DFT results

We ran rev-vdW-DF2 on Ti(CH3)2Cp2 adsorbed on Si/Ti-terminated C54-TiSi2(131) (axes a < b < c) and found that its shortest bond from adsorbate C to surface Ti is 2.43 Å, its longest Ti-C bond length within the adsorbate is 2.42 Å and its longest C-C bond length within the adsorbate is 1.43 Å.